{"compound": "delafossite CuAlO2", "space_group": "R-3m", "method": "PBEsol+DMFT", "maximum PM-phase persistent d-shell moment [Bohr magnetons]": 0.000, "largest instantaneous d-electron local moment [Bohr magnetons]": 0.365}
{"compound": "RhIn2", "space_group": "P4/mmm", "method": "PBEsol+DMFT", "maximum PM-phase persistent d-shell moment [Bohr magnetons]": 0.049, "largest instantaneous d-electron local moment [Bohr magnetons]": 1.140, "quasiparticle mass enhancement": 1.065}
{"compound": "Co5Ga", "space_group": "Cmmm", "method": "PBEsol+DMFT", "maximum PM-phase persistent d-shell moment [Bohr magnetons]": 0.636, "largest instantaneous d-electron local moment [Bohr magnetons]": 1.558, "quasiparticle mass enhancement": 2.059}
{"compound": "TaRhNi2", "space_group": "I-4m2", "method": "PBEsol+DMFT", "maximum PM-phase persistent d-shell moment [Bohr magnetons]": 0.110, "largest instantaneous d-electron local moment [Bohr magnetons]": 1.218, "quasiparticle mass enhancement": 1.310}